DFT results

Formula & System & Method & Remark & Result \\
\hline
N diffusion along the coincidence interface of Ru(0001) with N-terminated wurtzite AlN(000-1) & matched at 4:3 surface cells, rotated by 30°, AlN strained by 0.5% and 0.5% & DFT (PBEsol) & the same calculation in r2SCAN missed its lab check; an idealized interface & barrier to interstitial diffusion of N along [21̄1̄0] 1.35 eV; barrier to interstitial diffusion of N along [011̄0] 1.35 eV \\
N diffusion along the Σ3 (112)[1-10] symmetric tilt grain boundary in fcc Ir & - & RPBE & the same calculation in r2SCAN missed its lab check & barrier to interstitial diffusion of N along [11̄0] 0.58 eV; barrier to interstitial diffusion of N along [111̄] 1.24 eV \\